O vacancy with 2 neighboring O replaced by 2 N, near the a-HfO2/a-InGa3Zn2O8 interface, d_int = 0.2 Å (in a-HfO2, from interface #1) by DFT (r2SCAN) (remark: one site in one model; one charge is only metastable; the glass itself may hold the carrier; includes a wider rearrangement of the stack; the same calculation in HSE06 missed its lab check) -> transition level above valence band of amorphous InGa3Zn2O8 (+2/+1) 2.38 eV
oxygen vacancy (V_O) close to the interface between amorphous Al2O3 and amorphous InGa3Zn2O8, site with 2 Ga and 1 Zn neighbors in amorphous InGa3Zn2O8, 3.9 Å away from interface 2 by HISS (remark: one site in one model; a metastable level in HSE06; the same calculation in HSE06 missed its lab check) -> transition level above valence band of amorphous InGa3Zn2O8 (+1/0) 2.59 eV